Simulation summary

transition-state theory with Eckart tunneling on PW6B95-D3(BJ)//ωB97X-D3(BJ) predicts that the gas-phase reaction Hf(MeCp)2(CH3)2 + Si(OH)(NH2)3 → Hf(OSi(NH2)3)(MeCp)2(CH3) + CH4 (second reactant: a molecular model of a silanol on nitride; surface modeled: silicon nitride) (remark: not checked against measurements) has a log10 k at 100 °C (high-pressure limit, k in cm³ molecule⁻¹ s⁻¹) of -18.0, a log10 k at 200 °C (high-pressure limit, k in cm³ molecule⁻¹ s⁻¹) of -18.0, a log10 k at 300 °C (high-pressure limit, k in cm³ molecule⁻¹ s⁻¹) of -18.0 and a log10 k at 400 °C (high-pressure limit, k in cm³ molecule⁻¹ s⁻¹) of -17.9.
transition-state theory with Eckart tunneling on PBE0-D3(BJ)//ωB97X-D3(BJ) gives the gas-phase oxidative addition WCp2 + Cl2 → WCp2Cl2 (remark: the same calculation in ωB97M-V missed its lab check on rates; needs a change of spin, so may be far slower; overstated, as the saddle lies below the reactants; may be far slower at low pressure; strong spin-orbit coupling is left out) a common logarithm of the limiting high-pressure second-order rate constant in cm³/(molecule·s) at 100 °C via the triplet pathway of -11.2, a common logarithm of the limiting high-pressure second-order rate constant in cm³/(molecule·s) at 200 °C via the triplet pathway of -11.5, a common logarithm of the limiting high-pressure second-order rate constant in cm³/(molecule·s) at 300 °C via the triplet pathway of -11.6 and a common logarithm of the limiting high-pressure second-order rate constant in cm³/(molecule·s) at 400 °C via the triplet pathway of -11.7.
transition-state theory with Eckart tunneling on PBE0-D3(BJ)//ωB97X-D3(BJ) predicts that the gas-phase oxidative addition Rh(C2H4)2(acac) + N2H4 → Rh(C2H4)2(acac)(NH2)2 (acac: acetylacetonate) (remark: the same calculation in ωB97M-V missed its lab check on rates; spin-contaminated; may be far slower at low pressure) has a log10 k at 100 °C (high-pressure limit, k in cm³ molecule⁻¹ s⁻¹) of -42.2, a log10 k at 200 °C (high-pressure limit, k in cm³ molecule⁻¹ s⁻¹) of -36.3, a log10 k at 300 °C (high-pressure limit, k in cm³ molecule⁻¹ s⁻¹) of -32.4 and a log10 k at 400 °C (high-pressure limit, k in cm³ molecule⁻¹ s⁻¹) of -29.6.
transition-state theory with Eckart tunneling on ωB97M-V//ωB97X-D3(BJ) gives the gas-phase ligand exchange SiH2I2 + Al(N(CH3)2)3 → SiHI2N(CH3)2 + AlH(N(CH3)2)2 (remark: not checked against measurements; part of the path wasn't followed, so the barrier may be higher; a far lower saddle may exist; overstated, as the saddle lies below the reactants) a log10 k at 100 °C (high-pressure limit, k in cm³ molecule⁻¹ s⁻¹) of -15.0, a log10 k at 200 °C (high-pressure limit, k in cm³ molecule⁻¹ s⁻¹) of -15.2, a log10 k at 300 °C (high-pressure limit, k in cm³ molecule⁻¹ s⁻¹) of -15.3 and a log10 k at 400 °C (high-pressure limit, k in cm³ molecule⁻¹ s⁻¹) of -15.3.